Calculated properties

* an extra Mg atom in amorphous Zr41Si11N48, relaxed from the largest voids, mean over sites: r2SCAN (remark: a learned potential made the glass) net atomic charge of Mg from Bader analysis, saddle point of the easiest hop 1.59 e, atomic volume of Mg from Bader analysis, saddle point of the easiest hop 6.4 Å^3, μ(Mg) at the saddle point, lowest-barrier hop 0 Bohr magnetons, shortest interatomic distance to Mg at the saddle point of the minimum-barrier jump 2.12 Å